Computed values

r2SCAN meta-GGA gives an ordered alloy with Sc substituting for 1 of 2 Ga atoms in GaN in P6<sub>3</sub>mc, No. 186 (wurtzite, charge-neutral GaScN<sub>2</sub> supercell, space group P3m1, Sc occupying entire (0001) planes, uniaxial tension along [0001], other stress components relaxed) a shortest Sc–N bond length at peak stress among bonds present in the unstrained crystal of 2.05 Å, a largest separation of initially neighbouring scandium and nitrogen atoms at the highest stress reached of 2.53 Å, a shortest Ga–N bond length at peak stress among bonds present in the unstrained crystal of 1.99 Å and a largest separation of initially neighbouring gallium and nitrogen atoms at the highest stress reached of 2.24 Å.